| Compound | Symmetry | Case | Theory | Remark | Result |
|---|---|---|---|---|---|
| BaIn2Ir4Sn4 | I-42m, No. 121 | - | DFT (r2SCAN) | doubtful: the gap is so narrow that the bands may be inverted | hole mass (harmonic mean over directions) 0.459 m_e |
| Ba2Ca7Se3Te6 | Cm, No. 8 | - | r2SCAN+D4 | - | hole mass (harmonic mean over directions) 0.415 m_e |
| Tl2PtBr4 | P4/mmm, No. 123 | - | DFT (r2SCAN) | - | hole mass (harmonic mean over directions) 0.555 m_e |
| Mg2GeO4 | Fd-3m, No. 227 | - | mBJ | - | hole mass (harmonic mean over directions) 1.095 m_e |
| W3Mo2S7Se3 | Cm, No. 8 | two-dimensional structure, 1L | optB88-vdW | doubtful | hole mass (harmonic mean over directions) 2.693 m_e |
| Cs3Na5Te8 | Cm | - | DFT (PBEsol) | doubtful: the cells may differ in a second way, such as a distortion that only some of them made, so their differences needn't come from the stated change | hole mass (harmonic mean over directions) 0.578 m_e |
| MgAgCl3 | P21/m | - | DFT (PBEsol) | doubtful | hole mass (harmonic mean over directions) 1.751 m_e |
| Cd3Zn2SSe4 | R3m | - | DFT (PBEsol) | - | hole mass (harmonic mean over directions) 0.244 m_e |
| Cd3HgS3Se | Cm, No. 8 | - | r2SCAN+D4 | - | hole mass (harmonic mean over directions) 0.267 m_e |
| Sb6S4Te5 | C2/m, No. 12 | - | DFT-LDA | - | hole mass (harmonic mean over directions) 0.432 m_e |
| InGaSe2 | C2/m, No. 12 | two-dimensional structure, layer count 2 | rev-vdW-DF2 | - | hole mass (harmonic mean over directions) 2.645 m_e |
| KRb5Br6 | Cm, No. 8 | - | DFT (PBEsol) | - | hole mass (harmonic mean over directions) 1.387 m_e; shear modulus (Hill average) 6.55 GPa; Young's modulus (Hill average) 16.97 GPa; highest zone-centre vibration of the computed cell 113.9 cm⁻¹; energy of mixing from RbBr and KBr in the R3m structure 0.664 meV/atom; Poisson's ratio (Hill average) 0.296 |
| Zn2Hg2S3Se | Pm, No. 6 | - | hybrid DFT (HSE06) | doubtful | hole mass (harmonic mean over directions) 0.639 m_e |
| HgPF6Br | P1 | sheet, 1 layer | rVV10 | - | hole mass (harmonic mean over directions) 4.617 m_e |
| CaSnP2O8 | C2/m | - | DFT (r2SCAN) | doubtful | hole mass (harmonic mean over directions) 1.992 m_e |
| NbSe2Br2 | C2/m | - | MS1 | - | hole mass (harmonic mean over directions) 1.877 m_e |
| NaAg2Bi3ZrS8 | C2/m, No. 12 | - | DFT (r2SCAN) | - | hole mass (harmonic mean over directions) 0.252 m_e; energy of mixing from Ag3Bi3ZrS8 and Na3Bi3ZrS8 in the R-3m structure 3.582 meV/atom |
| Cs3RbCd2Sn2Te8 | P222, No. 16 | - | DFT (PBEsol) | - | hole mass (harmonic mean over directions) 0.505 m_e; energy of mixing from Rb2CdSnTe4 and Cs2CdSnTe4 in the I-42m structure 1.695 meV/atom |
| Sr2Ag4Te3S | Amm2, No. 38 | - | DFT (PBEsol) | doubtful: it relaxed to a cell whose proportions differ from the given one's by over 8% | hole mass (harmonic mean over directions) 0.473 m_e; highest zone-centre vibration of the computed cell 192.4 cm⁻¹; energy of mixing from SrAg2Te2 and SrAg2S2 in the I4/mmm structure 22.68 meV/atom |
| SiC | R3m | sheet, 1 layer | DFT-LDA | - | hole mass (harmonic mean over directions) 0.486 m_e |
| InAl4As3Sb2 | Cm | - | rVV10 | - | hole mass (harmonic mean over directions) 0.156 m_e |
| Fr3KBr4 | Cmmm, No. 65 | - | LAK | doubtful | hole mass (harmonic mean over directions) 1.351 m_e |
| Cs2BeO2 | C2/m | - | DFT (r2SCAN) | - | hole mass (harmonic mean over directions) 4.298 m_e |
| WMo4S10 | Cm, No. 8 | two-dimensional structure, 1L | r2SCAN+D3(BJ) | doubtful | hole mass (harmonic mean over directions) 2.750 m_e |
| Mg2SeI2 | P-3m1, No. 164 | - | PBEsol+D3(BJ) | - | hole mass (harmonic mean over directions) 0.522 m_e |
| Hg4Sr3ZnO8 | R-3m, No. 166 | - | hybrid DFT (HSE06) | doubtful | hole mass (harmonic mean over directions) 1.382 m_e |
| BeZn2TeSe2 | Cm, No. 8 | - | DFT (PBEsol) | - | hole mass (harmonic mean over directions) 0.282 m_e; shear modulus (Hill average) 31.67 GPa; Young's modulus (Hill average) 81.33 GPa; highest zone-centre vibration of the computed cell 494.1 cm⁻¹; energy of mixing from BeZn2Te3 and BeZn2Se3 in the P3m1 structure 17.54 meV/atom; Poisson's ratio (Hill average) 0.284 |
| ZrSn3S7Se | Pm, No. 6 | - | HLE17 | doubtful | hole mass (harmonic mean over directions) 0.571 m_e |
| Al3PAs2 | Imm2, No. 44 | - | TPSS | - | hole mass (harmonic mean over directions) 0.330 m_e |
| In2SnBr2I2 | C2/m | - | DFT (PBEsol) | - | hole mass (harmonic mean over directions) 0.461 m_e; shear modulus (Hill average) 7.10 GPa; Young's modulus (Hill average) 18.81 GPa; Poisson's ratio (Hill average) 0.325; longitudinal speed of sound in a polycrystal 2.328 km/s |
| Cd6SSe4Te | C2, No. 5 | - | DFT (r2SCAN) | - | hole mass (harmonic mean over directions) 0.271 m_e |
| CsMgZn3As3 | Pmm2, No. 25 | - | DFT (r2SCAN) | - | hole mass (harmonic mean over directions) 0.327 m_e |